formula & symmetry & case & measured & method & remark & result \\
\hline
barium calcium tin oxide (Ba$_{3}$CaSn$_{2}$O$_{8}$) & P$\bar{3}$m1 & - & - & HSE06 & - & formation energy -2.36 eV/atom \\
NaSbTe$_{2}$ & R3m & - & - & PBEsol & doubtful & mean electronic relative permittivity 16.43; long-wavelength refractive index (mean over directions) 4.054 \\
MgHg2Se3 & Cc & - & - & PBEsol & without LO-TO splitting & highest zone-center phonon frequency 280 cm-1 \\
NdCN$_{2}$F & Cmcm & - & - & PBEsol & - & formation energy -1.65 eV/atom \\
sodium chromium chloride (Na$_{3}$CrCl$_{6}$) & P$\bar{3}$1c & - & formation enthalpy = -415.7 kcal/mol & r2SCAN & - & formation energy -1.87 eV/atom \\
InGaAsSb & P3m1 & - & - & LDA & - & formation energy -0.16 eV/atom \\
intermetallic PtPd$_{2}$Al & Fmmm & -2% uniaxial deformation along [100] & - & r2SCAN & - & volume 14.6 Å³/atom \\
intermetallic CdLaAu$_{2}$Zn$_{2}$ & P$\bar{3}$m1 & uniaxially strained by +2.25% along [11$\bar{2}$0], zero transverse strain & - & r2SCAN & - & density of states within about 0.2 eV of the Fermi level 0.517 states/eV per atom; energy relative to the unstrained cell 4.786 meV/atom; uniaxial stress, positive in tension 3.131 GPa \\
GaAlPBi & Pmn2$_{1}$ & - & - & rev-vdW-DF2 & - & volume 26.0 Å³/atom \\
copper gallium aluminum oxide (Cu$_{2}$GaAlO$_{4}$) & P$\bar{3}$m1 & - & - & PBEsol & - & volume 10.4 Å³/atom \\
Hf$_{2}$TiS$_{4}$Se$_{2}$ & Cm & - & - & r2SCAN+D3(BJ) & - & computed smallest direct gap 0.573 eV \\
intermetallic Al$_{2}$Ru & P4/mmm & - & - & LDA & - & density of states within about 0.4 eV of the Fermi level 0.398 states/eV per atom \\
intermetallic WMo$_{2}$Ni & P4/mmm & - & - & EAM (force field) & - & lowest optical phonon at the zone centre (negative if imaginary) 118.5 cm⁻¹ \\
intermetallic Ir$_{2}$CoPt & P4mm & udud magnetic order & - & WC & - & net magnetic moment 0.00 μB/atom \\
strontium magnesium hydride (Sr$_{2}$MgH$_{6}$) & P$\bar{3}$m1 & +1% uniaxial deformation along [11$\bar{2}$0] & - & PBEsol & doubtful & mean electron effective mass 0.40 m_e \\
NaHg2GaS4 & Ama2 & - & - & PBEsol & - & density 5.340 g/cm³; mean distance to the nearest neighbour 2.376 Å; lattice constant a 8.011 Å; lattice constant b 8.065 Å; lattice constant c 11.98 Å \\
Cd$_{3}$HgSSe$_{3}$ & P3m1 & - & - & PET-MAD-S 1.6 (machine-learned potential) & - & bulk modulus 50 GPa \\
NbV5 & Cmmm & -1% biaxial strain in the (001) plane & - & PBEsol & - & density of states within about 0.2 eV of the Fermi level 1.667 states/eV per atom; energy relative to the unstrained cell 2.445 meV/atom; mean in-plane stress, positive in tension -2.911 GPa \\
Al4B3P3As4 & R3m & - & - & r2SCAN & - & lattice constant a 3.673 Å; lattice constant c 64.62 Å; density 3.516 g/cm³; mean distance to the nearest neighbour 2.195 Å \\
Li$_{3}$PS$_{4}$ (lithium thiophosphate) & I$\bar{4}$2m & - & - & PET-OMat-S (machine-learned potential) & - & volume 19.8 Å³/atom \\
AuNiO2 & C2/c & on the lattice of AgNiO2 & - & AM05 & - & computed band gap 0.00 eV \\
hafnium tantalum oxide (HfTa$_{3}$O$_{6}$) & R$\bar{3}$ & - & - & PET-OMat-S (machine-learned potential) & - & volume 14.2 Å³/atom \\
hexagonal gadolinium oxide & - & shear strain of +1.8% between the [11$\bar{2}$0] and [1$\bar{1}$00] directions & - & PBEsol+SOC & - & net magnetic moment 2.78 μB/atom \\
ordered Pd$_{4}$Se$_{0.5}$S$_{0.5}$ & P$\bar{4}$ & +1.6% uniaxial deformation along [100] & - & r2SCAN & - & density of states within about 0.2 eV of the Fermi level 0.490 states/eV per atom; energy relative to the unstrained cell 1.466 meV/atom; uniaxial stress, positive in tension 1.884 GPa \\